Computed values

formula; symmetry; case; method; remark; result
the reaction (CH3)2NNH2* → N(CH3)2* + NH2* on Rh(111) precovered with 9.9 F per nm²; -; 1.01 nm² cell; r2SCAN+rVV10//rev-vdW-DF2; "the same calculation in rev-vdW-DF2 missed its lab check on clean surfaces' barriers; the barrier may be too high, as the path starts above the reactants' lowest state; the slab's lower magnetic state isn't used"; "forward activation barrier from the adsorbed reactant 1.33 eV; difference in gas-referenced transition-state energy between the covered and clean surfaces (covered − clean) -0.40 eV"
α-quartz silicon dioxide; -; Zr(Si)–F(i) pair, in its lowest form at each charge; HSE06; not checked against measurements; relaxation volume in charge state 0 27.7 Å^3
atomic Si adsorbed on Ru/Si-terminated CsCl-type RuSi(110) precovered with 6.2 P per nm²; -; 0.97 nm² cell; r2SCAN+rVV10//rev-vdW-DF2; the same calculation in rev-vdW-DF2 missed its lab check on clean surfaces; "formation energy with SiH4(g) and H2(g) as reference states 0.43 eV; adsorption energy difference from the bare surface (positive if weaker) 0.35 eV"
amorphous GeSe2; -; one CH4 molecule, at one cell's bottleneck, centred 2.5 Å from the nearest atom of the undisturbed glass, closest contact H to Se 2.51 Å; rev-vdW-DF2 on r2SCAN+rVV10 geometries; "not checked against measurements; a learned potential made the glass"; "permeation barrier (highest point on the lowest-barrier path through the glass, relative to the free gas) 0.92 eV; diffusion barrier (highest point on the lowest-barrier path through the glass, relative to the lowest-energy site) 1.22 eV"
interstitial O atom in the vicinity of the a-HfO2/a-In2O3 interface; -; 2.4 Å into the amorphous HfO2 from interface 1, bonded to 1 Hf + 2 O at charge +2, bonded to 2 Hf + 2 In at charge -2; r2SCAN; "one site in one model; a metastable level in HSE06; the glass itself may hold the carrier; the defect moves or rebonds away from this site; the same calculation in HSE06 missed its lab check"; Fermi level above the amorphous In2O3 VBM at which charge states -1 and -2 have equal formation energy 0.40 eV
interstitial O atom in the vicinity of the a-HfO2/a-InGa3Zn2O8 interface; -; 2.5 Å into the amorphous HfO2 from interface 1, bonded to 2 Hf + 1 O at charge +2, bonded to 3 Hf + 1 Zn at charge -2, Fermi level at the VBM of amorphous InGa3Zn2O8, against O2 molecules; r2SCAN; "one site in one model; the defect moves or rebonds away from this site; not checked against measurements"; "formation energy (q = +1) 0.40 eV; formation energy (q = 0) 0.76 eV; formation energy (q = -1) 2.46 eV"
amorphous In-Zn oxide (In:Zn = 1:5); -; Zn atom (bonded to 4 O at 1.93 to 2.02 Å), defect-free, quenched sample 3; LAK on r2SCAN geometries; "such values missed their lab check; a learned potential made the glass"; ⁶⁷Zn quadrupolar coupling constant C_Q -15.3 MHz
orthorhombic Si2N2O (disilicon dinitride oxide); Cmc21; Mn(Si), charge 0, spin 3/2, about C1 symmetry, nucleus: N with 2 Si at 1.73 Å and 1 Mn at 1.81 Å, 1.81 Å from the atom with the most spin; PBEsol on HSE06 geometries; -; "¹⁴N Fermi contact hyperfine constant -3.03 MHz; ¹⁴N anisotropic hyperfine constant b (A∥ = a + 2b) -1.15 MHz; ¹⁴N NQCC -1.50 MHz; N↑ − N↓ in the atom's Voronoi cell 0.026 electrons"
initially clean NbN(100) with 5.2 nm⁻² N exchanged for O; -; removal of one surface atom as NbO2(g), 0.78 nm² cell; rev-vdW-DF2//r2SCAN+rVV10; "not checked against measurements; an upper bound; the slab may be too thin"; removal energy at the easiest site found, with any ligands taken from the surface 6.78 eV
Hf0.5Zr0.5O2 (Pca2₁); -; clamped to the polar phase's (101) plane at 0% biaxial strain, in its own lowest orientation, one quasi-random Hf16Zr16O64 cell; r2SCAN; not checked against measurements; relative energy with respect to the ferroelectric Pca2_1 film 0.0 meV per formula unit
4H-silicon carbide; -; Ba(C), 4H polytype, hexagonal (h) C site, charge +2, 2 unpaired electrons, no free-carrier scattering, 1e20 defects/cm³; PBEsol (partly with r2SCAN force constants) + T-matrix and Boltzmann transport; "the same calculation in r2SCAN missed its lab check on dopants that give free carriers; leaves out scattering by the defect's spin or reorientation; from a small supercell, whose images affect the defect strongly; sensitive to a small gap between the defect's levels"; "⟨τph-def⁻¹⟩ at 2 THz (mass difference only) 2.3 ns⁻¹; ⟨τph-def⁻¹⟩ at 3 THz (mass difference only) 22 ns⁻¹; ⟨τph-def⁻¹⟩ at 4 THz (mass difference only) 240 ns⁻¹; ⟨τph-def⁻¹⟩ at 6 THz (mass difference only) 170 ns⁻¹; ⟨τph-def⁻¹⟩ at 8 THz (mass difference only) 67 ns⁻¹; ⟨τph-def⁻¹⟩ at 12 THz (mass difference only) 85 ns⁻¹"
isolated Ta atom on free-standing monolayer 1H-MoS2 stretched biaxially by 6%, with two closest-spaced S vacancies on opposite faces; -; where it lands, in a periodic sheet of 79 atoms; HSE06+rVV10 on r2SCAN+rVV10 geometries; -; "highest occupied eigenvalue aligned to the electrostatic vacuum potential on the atom's side -5.92 eV; LUMO energy relative to the vacuum level on the atom's side -5.04 eV"
(-111)-oriented β-ZrF4 surface; -; ligand transfer F* + In(CH3)3 → CH3* + InF(CH3)2, which hands CH3 to a top Zr atom (originally bonded to 6 F), 1.80 nm² cell; ωB97M-V//r2SCAN+rVV10; "r2SCAN+rVV10 missed its lab check on barriers; a higher saddle may lie on the way; a ligand has nearly transferred in the adsorbed state; a lower path may exist; the barrier may be largely the molecule's release from another site; the saddle may be that of another motion"; activation barrier relative to the adsorbed state 0.51 eV
amorphous In2O3; -; "O atom (of a hydroxyl; neighbours In at 2.22 Å (which has 6 O), In at 2.24 Å (4 O), In at 2.46 Å (6 O); H at 1.004 Å; 1.0 Å from the defect) at interstitial H (charge -1; as a hydroxyl; nearest metals In at 2.5 Å, In at 2.6 Å, In at 2.7 Å, In at 2.8 Å and In at 2.9 Å)"; r2SCAN; "such values missed their lab check; a learned potential made the glass; it may ionize in a larger cell; metals trap two of the electrons, and in HSE06 such forms are almost never as stable as charge +1; includes a lasting rearrangement of the glass"; "¹⁷O quadrupole coupling constant (C_Q) -3.66 MHz; ηQ 0.23"
clean (111) surface of iridium; -; "C atom (bonded to H and 2 C, and to Ir of the surface; C-C 1.44 to 1.48 Å, C-surface Ir 2.16 Å) of intact adsorbed Ir(acac)3, coverage 0.63 per nm²"; r2SCAN ΔSCF on r2SCAN+rVV10 geometries; not checked against measurements; "core-level C 1s binding-energy shift (relative to C bonded to H and 2 C in gaseous Ir(acac)3, after adding the adsorbate-free surface's work function) 0.51 eV; initial-state part of the C 1s shift (relative to C bonded to H and 2 C in gaseous Ir(acac)3, after adding the adsorbate-free surface's work function) 2.90 eV; final-state (screening) part of the C 1s shift (relative to C bonded to H and 2 C in gaseous Ir(acac)3, after adding the adsorbate-free surface's work function) -2.39 eV"
a single W adatom on Cu(111) with Ge in a quarter of its top layer; -; -; RPBE; "not checked against measurements; the adatom is metastable, as it's lower once it enters or rearranges the surface; functionals disagree on its spin; the added element's arrangement is assumed"; lowest hopping diffusion barrier 0.096 eV
amorphous 10:1:1 indium-gallium-zinc oxide; -; random atom, defect-free; LAK ΔSCF on r2SCAN geometries; "not checked against measurements; a learned potential made the glass"; "Zn 2p BE shift vs. the defect-free film's Zn mean (highest of 14 sites) 0.44 eV; Zn 2p XPS BE shift variability between sites (1 SD, n = 14) 0.28 eV; Zn 2p BE shift vs. the defect-free film's Zn mean (average of the 8 sites with 4 O as bonded neighbors) 0.00 eV; Zn 2p BE shift vs. the defect-free film's Zn mean (average of the 6 sites with 5 O as bonded neighbors) -0.11 eV"
wurtzite AlN; P63mc; Co on Al's site, net spin 4 μB at charge 0 and 3 μB at charge -1; HSE06; such values missed their lab check; "0 K emission peak width (FWHM) for capture of a CBM electron by the 0 charge state 0.56 eV; emission FWHM at 0 K for hole capture in charge state -1 0.56 eV"
adsorbate-free Al(111); -; reaction Cu(acac)2 → Cu(acac)* + acac* (dissociative adsorption), 1.10 nm² cell; r2SCAN+rVV10; "this method missed its lab check on barriers; a barrierless path may exist; a higher saddle may lie on the way; crowded by its periodic images; the saddle covers only a later part of the step; the saddle covers only part of the step"; ΔE‡_rev 0.48 eV
cubic dysprosium(III) oxide; -; As(O); r2SCAN with HSE06 band edges; "a charge may not be stable; an unsure finite-size correction; the carriers may be the host's own; the host's gap may be too narrow; this method missed its lab check; 4f levels left out"; "trap level Et − Ev (5+/7+) 0.10 eV; trap depth Ec − Et (5+/7+) 5.35 eV"
(2×1)-reconstructed silicon (100) surface with one fluorine atom bonded to each dimer atom; -; one impact of a neutral 25 eV Ne atom, incident along the normal, on a line that passes 1.31 Å from Si 2.5 Å below the top and 0.63 Å from Si 3.9 Å below the top, slab at 0 K, depths below the host's highest atom, negative above it; r2SCAN molecular dynamics; one trajectory, not a mean; Ek(projectile) at t = 532.7 fs 0.14 eV
reaction Ru(CH2CHCHCH2)(PhEt)* → Ru(CH2CHCHCH)(PhEt)* + H* on Ru(0001) precovered with 7.5 H per nm²; -; 1.59 nm² cell, PhEt: ethylbenzene; optB88-vdW//rev-vdW-DF2; "the same calculation in rev-vdW-DF2 missed its lab check on clean surfaces' barriers; a bond is so stretched that an adsorbate may be little more than its pieces; the barrier may be far too high, as the path may not begin at the reactant's lowest pose"; forward activation barrier from the adsorbed reactant 0.84 eV
an O vacancy near the interface of amorphous ZrO2 on amorphous SiO2; -; 1.4 Å into the amorphous SiO2 from interface 2, at a site bonded to 2 Si + 1 Zr, Fermi level at the VBM of amorphous ZrO2, against O2 molecules; r2SCAN; "one site in one model; not checked against measurements"; "formation energy (q = +2) 0.13 eV; formation energy (q = +1) 3.45 eV; formation energy (q = 0) 5.83 eV"
reaction CH4* → CH3* + H* on Al-terminated γ-TiAl(110) precovered with 10.2 CH3 per nm²; -; 1.37 nm² cell; optB88-vdW//rev-vdW-DF2; "the same calculation in rev-vdW-DF2 missed its lab check on clean surfaces' barriers; the layer has a lower arrangement that the search missed; the surface itself rearranges; counts from the reactant's rearranged layer; may include a further rebuilding of the surface"; "apparent activation barrier, referenced to the gas-phase reactant 2.17 eV; difference in gas-referenced transition-state energy between the covered and clean surfaces (covered − clean) 0.75 eV"
SiF4 adsorbed on Ge(100)-(2×1), with one OH and one H on each dimer, and every OH on the same side of the row; -; coverage 0.78 per nm², intact; ωB97M-V//r2SCAN+rVV10; not checked against measurements; energy of adsorption, negative when adsorption is favorable -0.68 eV
S diffusion into the Si-terminated CoSi2(111) surface; -; 2.0 S atoms/nm², from its most stable site up to 2.58 Å deep to that 2.58 to 5.16 Å deep; RPBE on rescaled rev-vdW-DF2 geometries; "not checked against measurements; the thin clean slab is slightly more stable with its upper planes slid; metastable, as a structure with a displaced host atom lies over 1 eV lower; the saddle leads to a state with a displaced host atom; not the effective barrier, as the route passes a lower minimum that would trap the atom"; ETS − EIS without zero-point energy 0.01 eV
Ga_Hf point defect close to the interface of amorphous HfO2 on amorphous InGaZn4O7; -; 6.0 Å into the amorphous HfO2 from interface 2, at a site bonded to 6 O; HSE06; "one site in one model; a metastable level; a charge may be bound only by the small cell; this method missed its lab check; includes rebonding"; "optical (vertical) transition level ε_opt(0→-1) with respect to the valence band maximum of amorphous InGaZn4O7 3.05 eV; relaxation energy after the vertical transition from charge 0 to -1 1.74 eV; ΔQ = (Σ mi ΔR_i²)^½ between charge states 0 and -1 7.4 amu^½ Å"
an NbOI2-type monolayer of NbOI2; -; at +4% strain along the metal-oxygen chain axis with the other axis held, in a form with the cell's two metals shifted opposite ways, on the polar form's lattice; LDA; not checked against measurements; E_tot − E_tot(polar) 9.81 meV per 8-atom cell
GaCl2(H2O)-NH2(aq); -; before any attack on the bond shown by the dash; ωB97M-V/SMD//B3LYP-D4; -; "Ga-N Wiberg bond order (bond to the leaving group) 0.48; net atomic charge of the gallium centre from intrinsic atomic orbitals 1.08 e; IAO charge q(N) of the leaving atom -0.78 e; energy of the highest occupied molecular orbital -10.737 eV; lowest unoccupied molecular orbital (LUMO) energy (state may be diffuse) 0.388 eV"
the aqueous equilibrium [Ir(H2O)6]³⁺ + C2H3O2⁻ ⇌ [Ir(C2H3O2)(H2O)5]²⁺ + H2O; -; ligand, in any protonation state: acetate; LC-ωPBE-D3(BJ)/SMD//B3LYP-D4 with no outer waters; "the same calculation in ωB97M-V/SMD missed its lab check; the method's mean absolute error on like measurements is 10.4 log units"; log K for binding at 25 °C 16.8
cubic Nb3Al (triniobium aluminide); Pm-3n; isolated [100] wire in vacuum, 0.83 nm in diameter,, 16 atoms per repeat, as Al4Nb12, 300 K, current along the wire; PBEsol on rescaled r2SCAN geometries; "not checked against measurements; very sensitive to the Fermi level"; "ballistic Landauer conductance 2.76 G₀; ballistic conductance per unit cross-sectional area 0.401 ×10¹⁵ S/m²; area-normalized ballistic conductance relative to bulk 0.414; σ/σ_bulk in the constant relaxation time approximation with τ = τ_bulk 0.292; percentage of ballistic conductance carried by majority-spin electrons 47 %"
tetragonal Os2Al3; I4/mmm; free-standing (110) nanofilm (thickness 0.88 nm), 4 atomic layers; r2SCAN; not checked against measurements; "energy ΔE above the bulk crystalline phase (T = 0 K) 0.454 eV per atom; effective surface energy γ_eff at 0 K (excess energy per nominal area) 2.34 J/m2"